HSE06 hybrid DFT run on c-Si, Au at a substitutional site neighboring B at a substitutional site (Au(Si)–B(Si)), charge +1, spin 1/2, about C3v symmetry, nucleus: Si with 4 Si at 2.35 to 2.38 Å, 7.92 Å from the atom with the most spin, mean of 3 alike (remark: sensitive to the k-mesh; rough, as it's sensitive to the k-mesh; the isotropic part lacks core polarization) finished: isotropic HFCC of ²⁹Si = -3.36 MHz, anisotropic ²⁹Si hyperfine constant b (A∥ = a + 2b) = -1.24 MHz